hexagonal BN, B(N), at the measured lattice, charge +1, spin 1/2, about C1 symmetry, nucleus: B with 3 N at 1.44 to 1.46 Å, 3.83 Å from the atom with the most spin
functional: r2SCAN on HSE06 geometries
remark: the state is in doubt
quadrupole coupling eQVzz/h of ¹¹B: 3.68 MHz
net spin on the atom (in its Voronoi cell): 0.014 electrons